Computed values

crystal; symmetry; case; method; result
schiavinatoite (BNbO₄); -; +4.5% shear, axes [110] and [001]; GGA-PBE; "hole mass (harmonic mean over directions) 1.898 m_e; energy relative to the unstrained cell 8.310 meV/atom; shear stress 6.503 GPa"
Hf₃Co₃Ge₂Si; P2₁/m; -; GGA-PBE; volume 15.0 Å³/atom